Simulation summary

crystal & symmetry & functional & result \\
\hline
Sc3As & Pnma & r2SCAN & net spin moment 0.00 μB/atom \\
Rb2IBr & R-3m & r²SCAN shifted to the HSE06 gap + spin-orbit coupling & direct absorption onset at α = 1 μm⁻¹ 4.72 eV; computed onset energy in excess of the band gap E_g 0.14 eV; direct absorption onset at α = 10 μm⁻¹ 5.81 eV; α at 589 nm (direct transitions only) 0.00 per μm; ideal solar conversion efficiency of a 0.5 micron thick PV cell without phonon-assisted absorption 0.0 % \\
BaRuIn4 & Pmma & r2SCAN & ħω_p 3.40 eV; Fermi velocity v_F (rms) 4.38 ×10⁵ m/s; electrical resistivity times electron MFP 20.5 ×10⁻¹⁶ Ω m²; smallest intraband plasma frequency 2.64 eV; maximum plasma frequency 4.28 eV; product of resistivity and electron mean free path along the most favourable axis 13.7 ×10⁻¹⁶ Ω m² \\
Cu2ZnSiTe2Se2 & Fmm2 & r2SCAN & 3d orbital population per Cu atom (occupied states) 9.8; centre of gravity of the occupied Cu 3d states with respect to the top of the valence band -2.29 eV; 3d orbital population per Zn atom (occupied states) 10; centre of gravity of the occupied Zn 3d states with respect to the top of the valence band -7.72 eV; 3p orbital population per Si atom (occupied states) 2.4; 5s orbital population per Te atom (occupied states) 1.8 \\
MgHfIn & P63/mmc & r2SCAN & 400–700 nm absorption cross section per volume of a sphere in water in the small-particle limit 14 μm²/μm³; 700–1350 nm absorption cross section per volume of a sphere in water in the small-particle limit 5.3 μm²/μm³ \\
Cs4CdGe2O7 & P-1 & r2SCAN & cadmium electric field gradient (V_zz) 31.5 ×10²¹ V/m²; asymmetry parameter η of the Cd EFG tensor 0.31; germanium electric field gradient (V_zz) -9.52 ×10²¹ V/m²; asymmetry parameter η of the Ge EFG tensor 0.72; Ge NQCC (absolute value) 45.1 MHz; highest NQR transition frequency for Ge 7.19 MHz \\
K3AgF4 & I4/mmm & r2SCAN & ab-plane effective electron mass 0.61 m0; c-axis electron effective mass 0.62 m0 \\
LaAcNi2Sb2 & P-3m1 & r2SCAN & d_NN(Ni–Sb) 2.56 angstrom; d_NN(La–Sb) 3.31 angstrom; d_NN(Ac–Ni) 3.40 angstrom \\
SrLaCuSbO6 & Pc & r²SCAN+U & net spin moment 0.00 μB/atom \\
Ca2Pd4Sn3As & P-4m2 & r2SCAN & 400–700 nm absorption cross section per volume of a sphere in water in the small-particle limit 35 μm²/μm³; 700–1350 nm absorption cross section per volume of a sphere in water in the small-particle limit 3.8 μm²/μm³ \\
C9H11Cl2NO2 & C2/m & r²SCAN+rVV10 & electron mass in a direction 17° away from the perpendicular to the b–c plane 4.2 m0; conduction-band effective mass along b 7.9 m0; electron effective mass at 17° from the c axis 12 m0 \\
Ni2Al2Si & P-3m1 & r2SCAN & CIE 1976 lightness 73; CIELAB a* (+ red, − green) 0.00; CIELAB b* (+ yellow, − blue) 1; CIE 1976 a,b chroma 1 \\